We ran r2SCAN+rVV10 on Rb2Te5 [C2/m, No. 12] and found that its effective hole mass parallel to b is 0.20 m_0, its hole effective mass at 13° from the normal to the ab plane is 0.46 m_0 and its m_h* (13° from a) is 0.89 m_0. When Na3Sr3AlP4 [P63mc] is calculated with r2SCAN+rVV10, the hole effective mass m_h* in the (001) plane is 1.7 m_0 and the hole effective mass along [001] is 0.41 m_0. We ran r2SCAN+rVV10 on MgB12H12 [Cc] and found that its effective hole mass parallel to b is 1.8 m_0, its hole effective mass at 20° from the normal to the ab plane is 2.0 m_0 and its m_h* (20° from a) is 5.1 m_0. We ran r2SCAN on CaPbIn2O6 [R3, No. 146] and found that its hole effective mass m_h* in the (001) plane is 6.8 m_0 and its hole effective mass along [001] is 9.0 m_0. When rubidium germanium bromide [R3m, No. 160] is calculated with r2SCAN+rVV10, the hole effective mass m_h* in the (001) plane is 0.12 m_0 and the hole effective mass along [001] is 0.099 m_0. When KYBeF6 [P2_1/m, No. 11] is calculated with r2SCAN, the effective hole mass parallel to b is 6.5 m_0, the hole effective mass m_h* at 7° to the [10−1] axis is 7.6 m_0 and the m*_h (∥ [101]) is 22 m_0. We ran r2SCAN on Na3PtIn3O8 [R-3m, No. 166] and found that its hole effective mass m_h* in the (001) plane is 2.5 m_0. When BeSnP2 [I-42d, No. 122] is calculated with r2SCAN, the hole effective mass m_h* in the (001) plane is 0.34 m_0 and the hole effective mass along [001] is 0.41 m_0. When Ac2NiO4 [I4/mmm, No. 139] is calculated with r2SCAN+U, the hole effective mass m_h* in the (001) plane is 0.68 m_0. We ran r2SCAN+rVV10 on C14H18I2N2P2 [P2_1, No. 4] and found that its effective hole mass parallel to b is 1.4 m_0 and its hole mass along the a-axis is 2.1 m_0. We ran r2SCAN+rVV10 on C11H9F3N2O3 [P-1, No. 2] and found that its m_h* (2° from a) is 1.9 m_0 and its hole effective mass at 2° from the normal to the ab plane is 22 m_0. When LaRh2O6 [P-31m, No. 162] is calculated with r2SCAN, the hole effective mass m_h* in the (001) plane is 1.3 m_0 and the hole effective mass along [001] is 44 m_0. We ran r2SCAN on Ga4SiO8 [C2/m, No. 12] and found that its effective hole mass parallel to b is 3.7 m_0, its hole effective mass at 9° from the normal to the ab plane is 4.6 m_0 and its m_h* (9° from a) is 27 m_0. When Fr4K2BiSb [P-6m2, No. 187] is calculated with r2SCAN+rVV10, the hole effective mass m_h* in the (001) plane is 1.8 m_0 and the hole effective mass along [001] is 2.4 m_0. When CsNaPtF6 [P312, No. 149] is calculated with r2SCAN, the hole effective mass m_h* in the (001) plane is 22 m_0 and the hole effective mass along [001] is 46 m_0. We ran r2SCAN+rVV10 on C6H2O2F4 [P2_1/c, No. 14] and found that its effective hole mass parallel to b is 4.1 m_0 and its hole eff. mass (24° from bc-plane normal) is 11 m_0.